Q: What does PBEsol give for K2ClBr (space group C2/m) ([100]–[010] shear strain: +4.5%) (remark: without LO-TO splitting)?
A: The highest optical phonon frequency at Γ is 155 cm-1.

Task: estimate the PBE result for Ag2PdSn (space group Pm).
Answer: atomic volume 18.3 Å^3/atom

Q: What does PBE0 give for Al3NP2 (space group P3m1)?
A: The computed smallest valence-to-conduction band gap at the same k-point is 1.627 eV.

Q: What does PBEsol give for InGa2ScN4 (space group P3m1) (+1% axial strain in the [0001] direction)?
A: The E_strain is 0.877 meV/atom and the uniaxial stress (tension positive) is 2.251 GPa.